Crystal	Space group	System	Theory	Remark	top zone-centre optical mode [cm-1]
MgZn₂S₂Se	P3m1	-	PET-OMAD-S+D3(BJ) (machine-learned potential)	without LO-TO splitting	371
Pb₂SSe	C2/m	-	MACE-MPA-0 (machine-learned potential)	without LO-TO splitting	236
CuInBr₄	C2/m	-	MACE-MPA-0+D3(BJ) (machine-learned potential)	without LO-TO splitting	197
scandium orthoaluminate	C2/m	-1.6% biaxial strain in the (001) plane	DFT-PBEsol	without LO-TO splitting	777